[HSE06] AgInCr₄Te₈ (F4̄3m): calculated electronic band gap = 0.00 eV
[r2SCAN] PbOsO₃ (Fd3̄m): calculated electronic band gap = 0.00 eV
[r2SCAN+U+rVV10] C₂H₁₀Cr₂N₂O₇ (C2/c): calculated electronic band gap = 3.03 eV
[HSE06] GdLuCu₂Ge₂ (P3m1): calculated electronic band gap = 0.00 eV
[r2SCAN] GdCrPoO₆ (P3̄1c): calculated electronic band gap = 0.75 eV
[HSE06] Zr2Se3S (Pmn21): calculated electronic band gap = 1.18 eV
[HSE06] CuCo2Cr6Se12 (C2/m): calculated electronic band gap = 0.00 eV
[HSE06] Li2Pb3PuS6 (C2/m): calculated electronic band gap = 1.20 eV
[HSE06] C₁₄H₉CuNO₅ (P2₁): calculated electronic band gap = 3.83 eV
[r2SCAN] AgS₂ (Pa3̄): calculated electronic band gap = 0.00 eV
[HSE06] Na₂BiInBr₆ (R3): calculated electronic band gap = 2.95 eV
[HSE06] ZnBeS₂ (P3m1): calculated electronic band gap = 4.22 eV
[HSE06] MgZrAu₆ (C2/m): calculated electronic band gap = 0.00 eV
[GW (G0W0@HSE06)] Ba₂ScWO₆ (R3̄m): calculated electronic band gap = 1.05 eV
[HSE06] Na₂PdIn₂O₆ (C2/m): calculated electronic band gap = 3.58 eV
[HSE06] TlReO4 (P21/c): calculated electronic band gap = 4.25 eV